phosphosilicate glass with one P to eight Si (modelled as Si32P4O74), reaction P-O + HBr → P-Br + H-O of one molecule with one P-O bond, at one 1.55 Å bond picked as typical, with the attacked P bonded to 4 O, and the leaving O to 1 P and 1 Si at an angle of 152° to the bond by PBE0-D3(BJ) on r2SCAN+rVV10 geometries (remark: barely checked against measurements; the glass is a bond-switching model; probably about 0.2 eV too low, to judge by coupled cluster on molecules) -> transition state energy ETS (referenced to the free gas and pristine glass) 2.41 eV, activation energy relative to the molecule's lowest-energy state next to the bond 2.45 eV
GeSe glass, reaction Ge-Ge + NH3 → Ge-NH2 + H-Ge of one molecule with one Ge-Ge bond, lowest located in a site search for this bond type by r2SCAN on r2SCAN+rVV10 geometries (remark: barely checked against measurements; a learned potential made the glass; probably about 0.2 eV too low, to judge by coupled cluster on molecules) -> transition state energy ETS (referenced to the free gas and pristine glass) 1.26 eV
reduced-density amorphous SiO₂, reaction Si-O + HCl → Si-Cl + H-O of one molecule with one Si-O bond, averaged over 3 representative bonds by r2SCAN+rVV10 (remark: barely checked against measurements; the glass is a bond-switching model; probably about 0.2 eV too low, to judge by coupled cluster on molecules) -> transition state energy ETS (referenced to the free gas and pristine glass) 1.68 eV, activation energy relative to the molecule's lowest-energy state next to the bond 2.03 eV
amorphous Si₂₈B₂₄N₅₄C₈H₁₀ cell representing SiBCN with 8 at.% H, reaction Si-N + CH3OH → Si-OCH3 + H-N of one molecule with one Si-N bond, lowest located in a site search for this bond type by PBE0-D3(BJ) on r2SCAN+rVV10 geometries (remark: barely checked against measurements; the glass is a bond-switching model; this glass's gap and easiest reactions may be those of defects; probably about 0.2 eV too low, to judge by coupled cluster on molecules) -> transition state energy ETS (referenced to the free gas and pristine glass) -0.62 eV